formula, symmetry, functional, result
TiIrGe, Pnma, DFT-HSE06, formation energy per atom -0.85 eV per atom
YGe2NbO6, Amm2, DFT-r2SCAN, atomic volume 15.0 Å3/atom
La2Pd4InAl, P-3m1, PET-OMat-S (machine-learned potential), atomic volume 21.8 Å3/atom
Ga4Rh2IrLa2Mg, I212121, PET-OMAD-S (machine-learned potential), atomic volume 19.1 Å3/atom